Si covered by a-Ta0.9Al0.1O1.75N0.44 by dielectric-dependent PBE0 (remark: a learned potential made the glass; this method failed its lab check) -> computed band gap of the dielectric 4.348 eV
single-layer WSe2 covered by a-Ga0.9Y0.1O1.5 by dielectric-dependent PBE0 (remark: a learned potential made the glass; this method failed its lab check) -> computed band gap of the dielectric 4.875 eV